Simulation summary

SbInPAs (space group R3m)
functional: LDA+SOC
DOS near E_F (about ±0.2 eV): 0.176 states/eV per atom
average v_F: 3.862 10⁵ m/s

Ba4Co (space group Pm-3m)
functional: r2SCAN+rVV10
DOS near E_F (about ±0.2 eV): 1.358 states/eV per atom

AgCu₆Ni (space group No. 25)
functional: PBEsol
DOS near E_F (about ±0.2 eV): 0.409 states/eV per atom

CoCu (space group No. 164), under 15 GPa pressure
functional: rSCAN
DOS near E_F (about ±0.2 eV): 0.535 states/eV per atom
spin polarisation in the vicinity of the Fermi level: -54.01 %
largest single-site spin moment (m_max): 1.891 μB